Task: estimate the PBE result for Sc3Ni2Si3 (Cmcm).
Answer: magnetic moment per atom 0.00 μB per atom

Task: estimate the r²SCAN result for LuMgAg (P-62m, hexagonal).
Answer: magnetic moment per atom 0.00 μB per atom

Q: What does r²SCAN give for PaCoAsH₂ (P-6m2, hexagonal)?
A: The magnetic moment per atom is 0.00 μB per atom.

Task: estimate the r²SCAN result for Th₂O₂Se (P-3m1, trigonal).
Answer: magnetic moment per atom 0.00 μB per atom

Q: What does r²SCAN+rVV10 give for CsHgBO₃ (P-6, hexagonal)?
A: The magnetic moment per atom is 0.00 μB per atom.

Task: estimate the PBEsol result for K₃AuH₅ (I4/mcm, tetragonal).
Answer: magnetic moment per atom 0.00 μB per atom

Q: What does PBEsol give for Ir6PtB3 (P-6m2)?
A: The magnetic moment per atom is 0.00 μB per atom.

Q: What does r²SCAN give for La₃TlGe (P6₃/mmc, hexagonal)?
A: The magnetic moment per atom is 0.00 μB per atom.

Task: estimate the r²SCAN result for K₃OsNb₂O₉ (P-3m1, trigonal).
Answer: magnetic moment per atom 0.00 μB per atom

Q: What does r²SCAN give for Na2Ag4Se2S (P-6m2)?
A: The magnetic moment per atom is 0.00 μB per atom.

Q: What does r²SCAN give for MnGaN₂ (I-42d, tetragonal)?
A: The magnetic moment per atom is 0.00 μB per atom.

Task: estimate the r²SCAN result for Hg₂HfF₈ (I-42m, tetragonal).
Answer: magnetic moment per atom 0.00 μB per atom

Task: estimate the r²SCAN result for Mn2Fe2Zn (P4/nmm).
Answer: magnetic moment per atom 0.00 μB per atom

Task: estimate the PBE result for LiSbO3 (R3c).
Answer: magnetic moment per atom 0.00 μB per atom

Q: What does r²SCAN give for PaRuH₃ (Cmcm, orthorhombic)?
A: The magnetic moment per atom is 0.16 μB per atom.

Q: What does PBE give for ScB₂C₂ (Pbam, orthorhombic)?
A: The magnetic moment per atom is 0.00 μB per atom.